Calculated properties

PBEsol run on LiTlGe(10-10) surface (P63mc, No. 186), 7.8 Å thick film finished: density of electronic states g(E) within roughly 0.2 eV on either side of the Fermi level = 0.328 states/eV per atom
PBEsol run on Si2CGe(100) surface (Pmn21, No. 31), 10.1 Å thick film finished: CBM depth below vacuum = 4.63 eV
PBE run on TaN, (10-10) film, about 8 Å thick, with W for the outermost Ta finished: work function Φ = 4.50 eV
PET-OMAD-S+D3(BJ) (machine-learned potential) run on beta-Si3N4(0001) surface (P63/m, No. 176), 4.4 Å thick film finished: E_surf = 3.30 J m⁻² [lab value: Si3N4 (phase not stated): mean surface energy 1.8 J/m² (clean powder surface)]
r2SCAN+rVV10 run on ordered Hf0.5Zr0.5O2 (I41/a, No. 88), neutral interstitial lithium, 24-atom supercell, elemental reference states (remark: doubtful: it includes the strain energy of another functional's geometry) finished: formation energy = 1.96 eV
PBEsol+D3 run on ordered LiCl0.75Br0.25 (C2/m, No. 12), neutral lithium-site vacancy (next to 1 Br and 5 Cl), 32-atom supercell under +3% (001) biaxial strain ({311} of the parent cubic lattice), pure-element chemical potentials finished: formation energy = 4.61 eV
HSE06@PBE run on ordered PbSe0.5Te0.5(11-20) surface (R-3m, No. 166), 8.9 Å thick film finished: CBM depth below vacuum = 3.60 eV
PBE run on rutile GeO2 (P42/mnm), neutral F interstitial, 24-atom cell finished: computed largest gap near EF = 1.232 eV, computed HOMO-LUMO gap = 1.232 eV [lab value: undoped GeO2 (rutile, P42/mnm): band gap 4.68 eV]
r2SCAN+D3(BJ) run on NaAlSi, (100) film, about 8 Å thick finished: computed lowest direct band-gap energy E_dir = 0.370 eV
optB88-vdW run on TiW2ReS8 (Pmm2, No. 25) finished: density of electronic states g(E) within roughly 0.4 eV on either side of the Fermi level = 0.408 states/eV per atom
PBE run on ordered Ta0.5Nb0.5C(010) surface (C2/m, No. 12), 4.7 Å thick film finished: work function Φ = 4.08 eV
PBE run on ordered SnSi1.5Ge0.5C2(11-20) surface (P3m1, No. 156), 5.2 Å thick film finished: mean nearest-neighbor separation = 1.956 Å, separation of the film's two opposite outermost atomic planes = 4.876 Å, minimum atomic pair distance r_min = 1.564 Å
r2SCAN run on ordered Sn0.25Si0.25Ge0.5 (P-4m2, No. 115), neutral germanium on the tin site, 32-atom supercell, elemental reference states finished: formation energy = -0.14 eV
r2SCAN run on Si7C (P-43m) finished: density of electronic states g(E) within roughly 0.4 eV on either side of the Fermi level = 0.051 states/eV per atom
PBEsol run on chlorargyrite (AgCl), (001)-oriented surface, 14.0 Å thick film (remark: doubtful: it includes the strain energy of another functional's geometry) finished: E_surf = 0.24 J m⁻²
r2SCAN+rVV10 run on VPtS4 (P-3m1, No. 164), iron atom occupying a platinum lattice site, 1/4 substitution finished: cell length a = 3.401 Å, c lattice constant = 10.85 Å, mean distance between the dopant and its 6 nearest neighbours = 2.281 Å, ΔV_atom/V_atom = -1.884 %
PBEsol run on Al2PAs (R3m), neutral P vacancy, under -1% of biaxial strain in the (0001) plane ({111} on the underlying cubic axes), 28-atom cell, from the pure elements finished: formation energy = 4.20 eV
PBE+D3 run on HgSiN2 (R3m, No. 160), indium atom occupying a silicon lattice site, 1/7 substitution (remark: doubtful: the average over energy may be far from the value at the Fermi level itself, and can even change the other way) finished: density of electronic states g(E) within roughly 0.4 eV on either side of the Fermi level = 0.201 states/eV per atom
GFN1-xTB (tight binding) run on TiW6 (Fmmm, No. 69) finished: volume = 16.7 Å³ per atom
HSE06 run on ordered CdTe0.5Se0.5 (P-4m2, No. 115) finished: computed band gap Eg = 1.28 eV
HSEsol run on Sb2S3 (R-3m, No. 166), isolated sheet, thickness 1 layer finished: computed band gap Eg = 1.16 eV [lab value: bulk Sb2S3 (antimonite, Pnma): band gap 1.7 eV]
PET-MAD-S 1.6+D3(BJ) (machine-learned potential) run on ordered In0.5Ga0.5Sb (P3m1, No. 156) finished: softest optical mode frequency at q = 0 (negative if unstable) = 40.80 1/cm
vdW-DF run on NbS2 (P-3m1, No. 164) finished: density of electronic states g(E) within roughly 0.2 eV on either side of the Fermi level = 0.688 states/eV per atom, avg. Fermi velocity vF = 3.908 10⁵ m/s
PBE+D3(BJ) run on VSe2 (P-3m1, No. 164) finished: volume = 18.8 Å³ per atom